compound	symmetry	case	theory	remark	result
aluminum nitride	F-43m, #216	substitutional Sn on the N site at the (111) intrinsic stacking fault, net charge -1, measured from its energy in the bulk on whichever side of the polar fault is lower in energy	HSE06 on r²SCAN geometries (VASP)	not checked against measurements; uncertain by about 0.02 eV from the potential step across the fault	E_site (hexagonal stacking, 0.3 Å from the fault midplane toward the anion face) 0.620 eV; site energy ΔE in a hexagonal (h) stacking environment, 2.2 Å from the centre of the planar defect towards the cation-terminated face 0.615 eV; relative defect energy ΔE at a cubic (k) site 2.8 Å from the fault mid-plane towards the anion-polar face 0.160 eV
silicon carbide	P63mc, #186	Al_C substitutional defect at a (0001) double Shockley SF (DSSF) with (6,2) stacking, 4H polytype, Zhdanov notation read towards the Si face, charge state -1, referenced to its bulk cubic site on the lower-energy side of the polar fault	HSE06 on r²SCAN geometries (VASP)	not checked against measurements; uncertain by about 0.01 eV from the potential step across the fault	E_seg (cubic stacking, 0.9 Å from the fault midplane toward the cation face) 0.069 eV; relative defect energy ΔE at a cubic (k) site 1.6 Å from the fault mid-plane towards the anion-polar face 0.139 eV; E_seg (cubic stacking, 3.5 Å from the fault midplane toward the cation face) 0.019 eV
silver	Fm-3m, #225	O interstitial at the (111) ISF, with respect to its lowest-energy site in the bulk	r²SCAN (VASP)	not checked against measurements	E_site at d = 0.0 Å from the fault center (next to 6 Ag) -0.180 eV; E_site at d = 2.3 Å from the fault center (next to 6 Ag) -0.100 eV; E_site at d = 2.9 Å from the fault center (next to 4 Ag) 0.379 eV; E_site at d = 4.8 Å from the fault center (next to 6 Ag) -0.004 eV; E_site at d = 12.4 Å from the fault center (next to 4 Ag) 0.404 eV
Ge	Fd-3m	N on Ge's site at the coherent twin boundary on (111), charge +1, relative to its site in the bulk	r²SCAN (VASP)	not checked against measurements	E_site at d = 1.2 Å from the fault center (hexagonal layer) -0.017 eV; site energy at 2.1 Å from the fault center (cubic stacking) -0.033 eV; site energy at 4.5 Å from the fault center (cubic stacking) 0.012 eV; site energy at 5.3 Å from the fault center (cubic stacking) -0.007 eV
silicon	Fd-3m, #227	zirconium at a substitutional silicon site at the extrinsic stacking fault on the (111) plane, charge state 0, relative to its bulk site	r²SCAN (VASP)	not checked against measurements; a lower structure may be missing	site energy at 1.2 Å from the fault center (cubic stacking) -0.521 eV; E_site at d = 2.0 Å from the fault center (hexagonal layer) 0.069 eV; E_site at d = 4.3 Å from the fault center (hexagonal layer) 0.055 eV; site energy at 5.1 Å from the fault center (cubic stacking) -0.516 eV; site energy at 13.8 Å from the fault center (cubic stacking) 0.001 eV
Ru	Fm-3m	Al on Ru's site at the intrinsic stacking fault on (111), relative to its site in the bulk	RPBE on rescaled r²SCAN geometries (VASP)	not checked against measurements; the reference site may not be converged	E_site at d = 1.1 Å from the fault center (hexagonal layer) 0.294 eV; site energy at 3.2 Å from the fault center (cubic stacking) 0.075 eV; site energy at 5.4 Å from the fault center (cubic stacking) -0.076 eV
InP	F-43m	Sc on In's site at the coherent twin boundary on (111), a rotation twin, charge 0, relative to its site in the bulk	PBEsol on rescaled r²SCAN geometries (VASP)	not checked against measurements	E_site (hexagonal stacking, 1.3 Å from the fault midplane toward the anion face) -0.036 eV; E_seg (cubic stacking, 2.1 Å from the fault midplane toward the cation face) -0.023 eV
gallium arsenide	F-43m, #216	germanium at a substitutional gallium site at the extrinsic stacking fault on the (111) plane, net charge +1, measured from its energy in the bulk on whichever side of the polar fault is lower in energy	r²SCAN (VASP)	not checked against measurements; uncertain by about 0.005 eV from the potential step across the fault	relative defect energy ΔE at a cubic (k) site 1.2 Å from the fault mid-plane towards the anion-polar face -0.004 eV; site energy ΔE in a hexagonal (h) stacking environment, 2.0 Å from the centre of the planar defect towards the cation-terminated face -0.006 eV; E_site (hexagonal stacking, 4.5 Å from the fault midplane toward the anion face) -0.003 eV; E_seg (cubic stacking, 5.3 Å from the fault midplane toward the cation face) -0.006 eV; E_seg (cubic stacking, 8.6 Å from the fault midplane toward the cation face) -0.001 eV
aluminum phosphide	F-43m, #216	substitutional N on the P site at the (111) intrinsic stacking fault, charge state 0, relative to its bulk site	r²SCAN (VASP)	not checked against measurements	E_site (hexagonal stacking, 0.4 Å from the fault midplane toward the anion face) 0.002 eV; site energy ΔE in a hexagonal (h) stacking environment, 2.8 Å from the centre of the planar defect towards the cation-terminated face -0.011 eV; relative defect energy ΔE at a cubic (k) site 3.6 Å from the fault mid-plane towards the anion-polar face 0.016 eV; E_seg (cubic stacking, 5.9 Å from the fault midplane toward the cation face) 0.003 eV; relative defect energy ΔE at a cubic (k) site 9.9 Å from the fault mid-plane towards the anion-polar face 0.001 eV
aluminum antimonide	F-43m, #216	substitutional Si on the Al site at the (111) intrinsic stacking fault, net charge +1, measured from its energy in the bulk on whichever side of the polar fault is lower in energy	r²SCAN (VASP)	not checked against measurements; uncertain by about 0.005 eV from the potential step across the fault	site energy ΔE in a hexagonal (h) stacking environment, 0.5 Å from the centre of the planar defect towards the cation-terminated face 0.009 eV; E_site (hexagonal stacking, 3.1 Å from the fault midplane toward the anion face) 0.014 eV; E_seg (cubic stacking, 4.0 Å from the fault midplane toward the cation face) 0.000 eV; E_seg (cubic stacking, 11.2 Å from the fault midplane toward the cation face) 0.000 eV
aluminum	Fm-3m, #225	Ge substituting for Al at the (111) coherent twin boundary, relative to the bulk site	PBEsol on rescaled r²SCAN geometries (VASP)	not checked against measurements	E_site at d = 0.0 Å from the fault center (hexagonal layer) -0.054 eV; site energy at 2.3 Å from the fault center (cubic stacking) -0.011 eV
gold	Fm-3m, #225	substitutional Pd on the Au site at the (111) intrinsic stacking fault, relative to the bulk site	r²SCAN (VASP)	not checked against measurements	E_site at d = 1.2 Å from the fault center (hexagonal layer) 0.059 eV; site energy at 3.6 Å from the fault center (cubic stacking) 0.024 eV; site energy at 6.0 Å from the fault center (cubic stacking) 0.005 eV; site energy at 10.7 Å from the fault center (cubic stacking) 0.000 eV
gallium antimonide	F-43m, #216	Cu_i at a (110) anti-phase boundary (APB), defect charge +1, most favorable bulk site taken as zero	PBEsol on rescaled r²SCAN geometries (VASP)	not checked against measurements	site energy ΔE with a coordination shell of 3 Ga and 3 Sb, 2.2 Å from the central plane of the planar defect -0.060 eV